Computed values

According to DFT-PBEsol, Ti2MoN3 in I4/mmm (at 8 gigapascals) has an electronic density of states near the Fermi level (within about 0.2 eV) of 0.509 states/eV per atom.